First-principles data

Task: estimate the rev-vdW-DF2 result for AlBrCl3 adsorbed on Al3Sc(111) exposing both Al and Sc atoms.
Answer: shortest bond from adsorbate Br to surface Sc 2.91 Å, shortest bond from adsorbate Cl to surface Sc 2.68 Å, Al-Br bond length within the adsorbate 2.44 Å and longest Al-Cl bond length within the adsorbate 2.23 Å